Calculated properties

Within r2SCAN+U+rVV10, Br2Cl2CrCs2 [Cmce] is found to have a quadrupole coupling size (Cr) of 15.0 MHz, a highest NQR line (Cr) of 7.50 MHz, a field gradient Vzz (Br) of 16.4 ×10²¹ V/m², a field gradient's asymmetry (Br) of 0.17, a quadrupole coupling size (Br) of 122 MHz and a highest NQR line (Br) of 61.4 MHz.
CoMgO8P2Sr [P-1] was studied in r2SCAN+U, where its elastic constant (C45) equals -1.1 GPa, its elastic constant (C46) equals 0.5 GPa and its elastic constant (C56) equals 6.3 GPa.